DFT-r2SCAN run on Fe4Pt3Pd [P4/mmm], neutral Pd-on-Fe antisite, 32-atom cell finished: electronic density of states near the Fermi level (within about 0.4 eV) = 0.615 states/eV per atom, DOS spin polarization near EF = -55.17 %, net spin magnetization integrated over the cell = 54.3 μB, highest spin magnetic moment among all atomic sites = 3.362 μB
DFT-HSE06 run on Sc6Ru5Ge [#71], neutral missing Sc atom (V_Sc) (next to 2 Ge, 6 Ru and 6 Sc), supercell size: 24 atoms finished: electronic density of states near the Fermi level (within about 0.4 eV) = 0.379 states/eV per atom